Calculated properties

compound & symmetry & case & theory & remark & result \\
\hline
polar orthorhombic ZrO2 & - & F atom occupying an O lattice site (FO), site 4a at 0.13 0.43 0.36 & DD-RSH-CAM & further charges may be stable & zero phonon line (hole capture at charge 0) 5.79 eV; relaxation energy (hole capture at charge 0) 1.04 eV; mean phonon energy (hole capture at charge 0) 67 meV; lower bound on the Huang Rhys factor (hole capture at charge 0) 15.5; classical barrier to nonradiative capture (hole capture at charge 0) 5.45 eV; emission peak if radiative (hole capture at charge 0) 4.75 eV \\
ZnSeO3 & Pnma & Cu atom occupying a Zn lattice site (CuZn) & HSE06 & - & transition level above valence band (+1/0) 0.04 eV; transition level below conduction band (+1/0) 5.13 eV; transition level above valence band (0/-1) 2.84 eV; transition level below conduction band (0/-1) 2.34 eV \\
RbY(SeO3)Cl2 & P-1 & (010) surface, ending in O over Cl & r2SCAN & - & surface energy 0.3 J/m² \\
Ba2Mg3F10 & C2/m & interstitial F (F_i) & r2SCAN with HSE06 band edges & - & unpaired electrons (charge +1) 0.00; unpaired electrons (charge 0) 1; unpaired electrons (charge -1) 0.00 \\
NaInS2 & R-3m & (10-14) slab, S-terminated, with NaIn beneath, from the bulk band edges & HSE06 & - & electron affinity 3.2 eV \\
CuAlSeS & Cc & (11-1) slab, Cu-terminated, with S beneath, from the bulk band edges & HSE06 & - & ionization energy 6.0 eV \\
CaFe3O5 & Cmcm & (001) slab, CaO-terminated, with O beneath, from the bulk band edges & r2SCAN+U & - & electron affinity 1.9 eV \\
Y2NS & R-3m & (10-14) slab, Y-terminated, with NS beneath & r2SCAN & - & outer atoms move out from slab middle (Y) -0.16 Å \\